Simulation summary

Compound, Space group, Case, Functional, Remark, Result
boron phosphide (BP), "F-43m, no. 216", "full screw dislocation, Burgers vector 1/2⟨110⟩, line along ⟨110⟩, lowest core structure found, dipole array with cores 16 Å apart", DFT (r2SCAN), not checked against measurements, "lower end of the bond-angle range in the core region 86 °; largest bond angle in the core 129 °; lower bound of the signed atomic volume change (Voronoi, vs. bulk) at the core -6.0 %; upper limit of the per-atom Voronoi volume change with respect to the perfect crystal, core region 11.2 %"
amorphous In-Ga-Zn oxide (In:Ga:Zn = 3:1:2), -, "O atom (bonded to 2 In and 1 Ga; 2.58 Å from the defect) at an O vacancy holding two H (charge 0; as two H on metals; the missing O was bonded to 2 In, 1 Ga and 1 Zn; nearest metals In at 2.1 Å, In at 2.1 Å, Ga at 2.3 Å, Zn at 2.8 Å and Ga at 3.3 Å)", HSE06 on r2SCAN geometries, such values missed their lab check; a learned potential made the glass; includes a lasting rearrangement of the glass, ¹⁷O NMR quadrupolar coupling parameter C_Q 5.74 MHz
"single Ni adatom on a free monolayer of MoS2, with one top S in 16 missing", -, unreacted with the surface, DFT-PBEsol, the same calculation in r2SCAN+rVV10 missed its lab check, adsorption energy relative to the isolated gas-phase atom (positive = exothermic) 4.87 eV
"bare NiSi(010), in the setting Pnma, whose b is the shortest axis", -, "Cl atom (in CH3Cl2Si; bonded to Si, and to Ni of the surface) of reacted SiMeCl3 (split into CH3Cl2Si (on Ni and Si) and Cl (on Si)), coverage 0.89 per nm²", r2SCAN on r2SCAN+rVV10 geometries, "the thin slab distorts; the surface is metastable, as it has a lower form; other products may be lower", initial-state Bader charge of Cl (no core hole) -0.72 e; q_Bader(Cl) with the core hole (hole charge included) -0.08 e; change in adsorbate Bader electron population from the ground state to the core-hole state (overestimates electron transfer) 0.63
gaseous CuCp(thf), -, name: (cyclopentadienyl)(tetrahydrofuran)copper, ωB97M-V//ωB97X-D3(BJ), not checked against measurements; the ion is at best metastable, vertical detachment energy of the anion (weakly bound fragments) 1.30 eV
gaseous Ta(NtBu)F3, -, name: (tert-butylimido)trifluorotantalum, ωB97M-V//ωB97X-D3(BJ), -, contribution of tantalum 5d atomic orbitals to the molecular orbital holding the excess electron in the relaxed anion 56 %; contribution of tantalum 6s atomic orbitals to the molecular orbital holding the excess electron in the relaxed anion 28 %; contribution of fluorine 2p atomic orbitals to the molecular orbital holding the excess electron in the relaxed anion 7 %; excess-electron orbital weight outside the occupied free-atom shells (relaxed anion) 4 %; r.m.s. radius of the attached electron's orbital in the geometry-optimised anion 1.7 angstrom
indium gallium zinc oxide (ZnInGaO4), "R3m, no. 160", vanadium-on-Zn substitution, DD-RSH-CAM, a further charge may be stable; this method missed its lab check, highest stable charge state 3 e; lower end of the stable charge-state range 0.00 e
SiH on Ni(111), -, 0.85 nm² cell, r2SCAN+rVV10//rev-vdW-DF2, not checked against measurements; the surface itself rearranges, mean energy of formation per adsorbate from SiH4(g) and H2(g) at 14.2 per nm² -0.97 eV
amorphous Al2O3 with 7.2 OH per nm², -, "reaction [C6H6N]* + GaMe3 → Me* + [C6H6N]GaMe2 (GaMe3 = trimethylgallium) at a full inhibitor layer of aniline (bound by aniline + OH* → C6H6N* + H2O; 4.5 per nm²), less one molecule per cell,, 1.11 nm² cell, gas at 10 Pa", transition-state theory on ωB97M-V//r2SCAN+rVV10, not checked against measurements; an unconfirmed saddle; one patch of a glass that a learned potential made; the slab has a lower form; with estimated vibrations, "base-10 logarithm of the per-site net rate in s⁻¹ at 150 °C, assuming no competing reactions -7.0; base-10 logarithm of the per-site net rate in s⁻¹ at 250 °C, assuming no competing reactions -6.3; base-10 logarithm of the per-site net rate in s⁻¹ at 350 °C, assuming no competing reactions -5.8"
peracetic acid oxidation of the Si-H bond of Si(OH)F2-H in water, -, "3 further explicit waters, etchant at 1 mol/L, multistep oxidation", ωB97M-V/SMD//B3LYP-D4, "this method missed its lab check; probably too high, as this functional overestimates saddles with a long O-O bond", "Gibbs energy of the fourth transition state relative to the separated reactants (H-O forms, Si-H breaks and O-O breaks, 25 °C) 85.0 kJ/mol"
amorphous InGaZnO_x (In/Ga/Zn molar ratio 2/1/2), -, "In atom (bonded to 6 O; 3.65 Å from the defect) at interstitial H (charge -1; as a hydroxyl; nearest metals In at 2.6 Å, In at 2.6 Å, Zn at 2.7 Å, Zn at 2.8 Å and Zn at 3.0 Å)", DFT (r2SCAN), "such values missed their lab check, which had only other elements; a learned potential made the glass; it may ionize in a larger cell; metals trap two of the electrons, and in HSE06 such forms are almost never as stable as charge +1; includes a lasting rearrangement of the glass; the sign means little, as η is near 1", nuclear quadrupole interaction constant C_Q(¹¹⁵In) -181 MHz; electric field gradient asymmetry parameter 0.94
H2 adsorbed on IrAl(110) exposing both Al and Ir atoms, -, -, optB88-vdW//rev-vdW-DF2, the same calculation in rev-vdW-DF2 missed its lab check, chemisorption or physisorption energy (negative if bound) -0.06 eV